Formula; Space group; System; Theory; Remark; Result
pre-perovskite lead titanium oxide; -; +3% (001) biaxial strain; DFT (PBE); -; strain perpendicular to the (001) plane -1.460 %
manganese(IV) oxide; I4_1/amd; -; DFT-LDA; "not the ground state; doubtful: the average over energy may be far from the value at the Fermi level itself, and can even change the other way"; "D(E) averaged from about 0.2 eV below to about 0.2 eV above EF 0.198 states/eV per atom; electron spin polarization in an energy window around EF 98.48 %"
manganese mononitride; Fm-3m; -; DFT (r2SCAN); "not the ground state; doubtful: it includes the strain energy of another functional's geometry"; total energy per atom referenced to the wurtzite (B4) structure -250.2 meV per atom
sodium lanthanum titanate; P4/mmm; -; DFT (PBE); -; "elastic stiffness c33 310.0 GPa; elastic stiffness c44 81.08 GPa; Poisson's ratio (Voigt–Reuss–Hill average) 0.278; aggregate compressional wave velocity VP 7.812 km s⁻¹; S-wave velocity of the polycrystalline material 4.332 km s⁻¹; Debye temperature from elastic constants 628.8 K"
La2YAlO6; R-3; -; DFT (PBEsol); -; direction-averaged hole mass mh (harmonic mean) 1.394 m₀
Zn2SeTe; P3m1; +3% [0001] uniaxial strain; DFT (PBE); -; cell volume per atom 27.0 Å³/atom
HgZn4S5; R3m; -; PET-OMat-S (machine-learned potential); -; E_form -0.66 eV atom⁻¹
ZrSnSe4; P-3m1; -; PBE+D3(BJ); doubtful: the gap is so narrow that the bands may be crossed or inverted; calculated direct gap Eg,dir 0.876 eV